Computed values

Cu1 O2 Sn1 in P4mm, atomically thin sheet, 3-layer slab / revPBE+D3(BJ) (remark: doubtful) / mean density of states in a window of roughly ±0.2 eV centred on E_F 0.336 states/eV per atom
O1 Ti1 in P-62m, (10-10) face, thickness t = 11.4 Å / LDA / mean density of states in a window of roughly ±0.2 eV centred on E_F 0.581 states/eV per atom
Mn2NiZn in P4/mmm, (110) surface, 8.2 Å film / GGA-PBEsol / mean density of states in a window of roughly ±0.2 eV centred on E_F 0.655 states/eV per atom / spin polarization P close to the Fermi level -26.00 % / largest local magnetic moment (spin contribution) 3.491 μ_B
bcc In, (111) face, thickness t = 20.4 Å / LDA (remark: doubtful) / mean density of states in a window of roughly ±0.2 eV centred on E_F 0.448 states/eV per atom
Ge2 Pb1 Si1 in Pmn21, (100) face, thickness t = 10.5 Å / GGA-PBE (remark: doubtful) / mean density of states in a window of roughly ±0.2 eV centred on E_F 0.151 states/eV per atom
N1 Sr2 in R-3m, (11-20) face, thickness t = 5.7 Å / GGA-PBEsol / mean density of states in a window of roughly ±0.2 eV centred on E_F 0.632 states/eV per atom
Co1 Pt1, slab model of the (11-20) surface, roughly 8 Å in thickness, a {110} face of the cubic parent, outermost cobalt substituted with nickel / LDA / mean density of states in a window of roughly ±0.2 eV centred on E_F 1.437 states/eV per atom / spin polarization P close to the Fermi level -57.88 % / largest local magnetic moment (spin contribution) 1.867 μ_B
TiS in P-6m2, (11-20) surface, 11.3 Å film / GGA-PBE / mean density of states in a window of roughly ±0.2 eV centred on E_F 0.809 states/eV per atom
C1 N1 Nb2 in R-3m, (10-10) face, thickness t = 5.4 Å / GGA-PBEsol / mean density of states in a window of roughly ±0.2 eV centred on E_F 0.454 states/eV per atom
Li1 Ni1 S1 Se1 in P3m1, (11-20) face, thickness t = 3.5 Å / GGA-PBEsol / mean density of states in a window of roughly ±0.2 eV centred on E_F 0.620 states/eV per atom
Sc, (111) film, about 8 Å thick, with Zr for the outermost Sc / r²SCAN / mean density of states in a window of roughly ±0.2 eV centred on E_F 2.371 states/eV per atom
Ta2 W1 in Fmmm / GGA-PBE / mean density of states in a window of roughly ±0.2 eV centred on E_F 0.912 states/eV per atom / ⟨v_F⟩ 5.669 10⁵ m/s
Al6 Au1 La2 Pt1 in Cm, (010) face, thickness t = 8.7 Å / GGA-PBEsol / mean density of states in a window of roughly ±0.2 eV centred on E_F 0.657 states/eV per atom
Hf1 N1 Ti1 in Pmn21, (100) face, thickness t = 4.7 Å / PBE+rVV10L / mean density of states in a window of roughly ±0.2 eV centred on E_F 1.020 states/eV per atom
Al2 Si2 Sr1 in P-3m1, (10-11) face, thickness t = 13.0 Å / r²SCAN (remark: doubtful) / mean density of states in a window of roughly ±0.2 eV centred on E_F 0.035 states/eV per atom
La1 Ni2 Si1 in R-3m, (11-20) face, thickness t = 8.0 Å / r²SCAN / mean density of states in a window of roughly ±0.2 eV centred on E_F 0.767 states/eV per atom
In1 N1 Ti1 Zr1 in P-6m2, (11-20) face, thickness t = 6.4 Å / GGA-PBE / mean density of states in a window of roughly ±0.2 eV centred on E_F 0.643 states/eV per atom
rhombohedral NiSe, (11-20) face, thickness t = 4.9 Å / GGA-PBE / mean density of states in a window of roughly ±0.2 eV centred on E_F 0.730 states/eV per atom
WCr2P3 in P-6m2, (11-20) surface, 9.3 Å film / r²SCAN (remark: doubtful) / mean density of states in a window of roughly ±0.2 eV centred on E_F 0.865 states/eV per atom
L12 TiPd3 / GGA-PBE (remark: doubtful) / mean density of states in a window of roughly ±0.2 eV centred on E_F 0.327 states/eV per atom
Co1 Si1 V1 in Pnma, (100) face, thickness t = 11.9 Å / GGA-PBE / mean density of states in a window of roughly ±0.2 eV centred on E_F 0.780 states/eV per atom
Ni2Cu5 in C2/m, (100) surface, 12.3 Å film / GGA-PBE / mean density of states in a window of roughly ±0.2 eV centred on E_F 0.597 states/eV per atom
Pt1 Se2 Te2 Ti1 in Cm, atomically thin sheet, 3-layer slab / rev-vdW-DF2 / mean density of states in a window of roughly ±0.2 eV centred on E_F 0.252 states/eV per atom
CsCl-type VFe / GGA-PBE / mean density of states in a window of roughly ±0.2 eV centred on E_F 1.255 states/eV per atom / ⟨v_F⟩ 2.939 10⁵ m/s / spin polarization P close to the Fermi level 59.81 % / largest local magnetic moment (spin contribution) 1.125 μ_B; vs measured: ordered moment 0.91 μB (for Fe, ordered alloy, average Fe moment)
B4 Lu1 Ru1 in Pbam, (010) face, thickness t = 11.4 Å / GGA-PBE / mean density of states in a window of roughly ±0.2 eV centred on E_F 0.265 states/eV per atom
orthorhombic PtSi, (100) face, thickness t = 11.2 Å / GGA-PBEsol / mean density of states in a window of roughly ±0.2 eV centred on E_F 0.274 states/eV per atom
MnP-type NiSi, (001) face, thickness t = 11.0 Å / GGA-PBEsol / mean density of states in a window of roughly ±0.2 eV centred on E_F 0.377 states/eV per atom
Nb1 Se4 Y1 in P2/m / PBE+D3(BJ) / mean density of states in a window of roughly ±0.2 eV centred on E_F 0.182 states/eV per atom
L10 FePt in P4/mmm, (110) surface, 9.5 Å film / GGA-PBEsol / mean density of states in a window of roughly ±0.2 eV centred on E_F 0.874 states/eV per atom / spin polarization P close to the Fermi level -50.47 % / largest local magnetic moment (spin contribution) 3.142 μ_B
T′-La2CuO4, (100) face, thickness t = 8.0 Å / GGA-PBE (remark: doubtful) / mean density of states in a window of roughly ±0.2 eV centred on E_F 0.399 states/eV per atom
O2 Ru1, slab model of the (100) surface, ca. 9 Å thick / GGA-PBEsol / mean density of states in a window of roughly ±0.2 eV centred on E_F 0.548 states/eV per atom
Mn2IrCoGe2 in P-6m2, (11-20) surface, 6.2 Å film / GGA-PBEsol / mean density of states in a window of roughly ±0.2 eV centred on E_F 0.773 states/eV per atom / spin polarization P close to the Fermi level -15.41 % / largest local magnetic moment (spin contribution) 3.052 μ_B